crystal & symmetry & method & real part of the dielectric constant at a wavelength of 633 nm & optical dielectric constant (imaginary part, 633 nm) \\
\hline
ordered Hf0.5Ti0.5Rh & P4/mmm & DFT (r2SCAN) & 2.0 & 22 \\